compound, case, method, remark, relative energy with respect to the wurtzite film [meV per formula unit]
"Al₀.₇₅Sc₀.₂₅N:O in the held-flat layered hexagonal structure, O on 6.25% of anion sites, compensating cation vacancies on 2.08% of cation sites", "film constrained in plane to the (0001) net of the wurtzite phase, equibiaxial strain +1%, alloy modeled by one Al₃₅Sc₁₂N₄₅O₃ SQS", HSE06 on r2SCAN+rVV10 geometries, not checked against measurements, 221.3